Computed values

Zn on Hf's site near the interface of amorphous HfO2 on amorphous InGaZn4O7, 1.0 Å into the amorphous HfO2 from interface 2, at a site bonded to 7 O | HSE06 (remark: one site in one model) | total spin magnetic moment (q = -2) 0.00 μ_B | shortest bond length of the Zn atom, to O, charge state -2 2.012 angstrom | IAO-based partial atomic charge on Zn at total charge -2 1.51 e
tetragonal (P42/nmc) ZrO2 with Ba on 6.25% of the cation sites and Ta on 12.5% of the cation sites, stress-free, one quasi-random Zr26Ta4Ba2O64 cell | LDA (remark: the same calculation in r2SCAN+rVV10 missed its lab check; the tetragonal cell is distorted, and is tetragonal only on average) | energy relative to the polar orthorhombic Pca2_1 phase -17.7 meV per formula unit
rhombohedral LaAlO3 (R-3c), Bi on Al's site, net spin 0 μB at charge +2 and 1 μB at charge +1 | HISS (remark: one charge is never the lowest (negative U); this method missed its lab check) | charge-state transition level (2+/+) referenced to the VBM 3.76 eV | charge-state transition level (2+/+) under the CBM 2.40 eV
amorphous In-Ga-O with In:Ga = 1:1, Ga atom (bonded to 4 O; 3.26 Å from the defect) at an O vacancy (charge 0; the missing O was bonded to 1 In and 2 Ga; nearest metals Ga at 1.5 Å, In at 1.6 Å, Ga at 2.6 Å, Ga at 3.3 Å and In at 3.4 Å) | r2SCAN (remark: not checked against measurements; a learned potential made the glass; with the core hole its sign may differ) | initial-state gallium 1s core-electron binding energy minus its mean value in the film without defects 0.15 eV | ΔEB(Ga 1s, initial state) with respect to the same site in the defect-free cell 0.14 eV
a-InGaZnO4 (cooling rate 3 K/ps), Ga atom (bonded to 4 O; to 5 O without the defect; 2.05 Å from the defect) at an O vacancy with one H 2.4 Å away (charge -1; as H on metal; the missing O was bonded to 2 Ga and 1 Zn; the metals nearest to the vacant site are Zn at 1.4 Å, Ga at 1.4 Å, Ga at 2.0 Å, Zn at 3.4 Å and Zn at 3.7 Å) | r2SCAN (remark: such values missed their lab check; a learned potential made the glass; it may ionize in a larger cell; metals trap two of the electrons, and in HSE06 such forms are almost never as stable as charge +1) | NQCC C_Q for Ga-71 -26.3 MHz | asymmetry parameter η of the electric field gradient tensor 0.48
gaseous Al(nPr)Cl, name: chloro(propyl)aluminium | binary-encounter-Bethe (BEB) theory on G0W0 levels//ωB97X-D3(BJ) (remark: not checked against measurements) | electron energy at the ionization cross section maximum 66 eV
B4 ZnO, carbon-for-oxygen substitution, total magnetic moment 2 μB for q = 0 and 1 μB for q = -1 | HISS (remark: the carrier changes its orbital on the way; such barriers missed their lab check, and real ones can be far lower) | classical electron capture barrier at charge 0 from the configuration coordinate diagram 0.01 eV | non-radiative electron-capture barrier by Marcus theory, starting from charge state 0 0.01 eV | Marcus barrier height for hole trapping at the defect with charge -1 1.15 eV
TiSi2 (Cmcm), S trapped at a vacancy of Ti, S next to 8 Si, including the vacancy's formation, S taken from S2 gas, removed Ti referred to the pure element | r2SCAN (remark: not checked against measurements) | solution energy E_sol excluding zero-point energy 4.15 eV | heat of solution with zero-point correction 4.18 eV